Calculated properties

Formula; Symmetry; System; Theory; Remark; Result; measured
BeSiF6; No. 44; -; r²SCAN; -; average volume per atom 11 Å³/atom; -
BaLaFeO4; I4mm; -; HSE06; -; ΔH_f -2.7 eV per atom; -
Na3FeO2; Imm2; -; r²SCAN; -; "largest site-resolved magnetic moment 2.55 μ_B; saturation magnetic polarisation J_s 0.00 T; lowest energy among non-FM spin configurations, referenced to FM -50.8 meV per magnetic atom"; -
molybdenum gallium germanide MoGaGe; No. 43; -; r²SCAN; -; ΔH_f -0.1 eV per atom; -
potassium lithium aluminum antimonide K2LiAlSb2; No. 72; -; PBE; -; net magnetic moment μ 0.0 μB/atom; -
europium platinum zinc germanide EuPtZn2Ge; No. 107; -; r²SCAN; -; net magnetic moment μ 0.0 μB/atom; -
barium titanium fluoride BaTiF6; No. 166; -; r²SCAN; -; "ρ 4.34 g/cm^3; formation energy ΔE_cp relative to the most competing phases -96 meV per atom; cohesive energy 5.47 eV per atom"; -
La3Pt3As2P; No. 164; -; r²SCAN; -; average volume per atom 22 Å³/atom; -
ramsdellite-type TiO2; -; nonmagnetic calculation; r²SCAN+U; -; ρ 3.87 g/cm^3; TiO2 (TiO2-R (ramsdellite), Pnma): density = 3.87 g/cm³
calcium copper zinc arsenide Ca2CuZn2As3; No. 194; -; HSE06; -; net magnetic moment μ 0.0 μB/atom; -
K5AuP2; P63/mmc; -; r²SCAN+rVV10; -; ΔH_f -0.5 eV per atom; -
cobalt scandium nitride CoScN2; No. 166; -; HSE06; -; calculated band gap 1.7 eV; -
GeH3Cl; No. 36; -; r²SCAN+D4; -; "ρ 2.29 g/cm^3; formation energy ΔE_cp relative to the most competing phases 43 meV per atom"; -
Rb2MgSiS4; C2; start: r²SCAN; GW (G0W0 from r²SCAN); -; calculated band gap 5.4 eV; -
Cs5U2S4ICl8; No. 71; -; r²SCAN+rVV10; the magnetic order is undecided; net magnetic moment μ 0.2 μB/atom; -
scandium aluminum oxide ScAlO; No. 129; -; PBE; -; "ρ 2.92 g/cm^3; cohesive energy 5.50 eV per atom; density of states at the Fermi energy 0.36 per eV per atom"; -